Calculations on cubic GaNbPt (space group F4̄3m, No. 216) with r²SCAN yield a bulk elastic modulus of 182 GPa.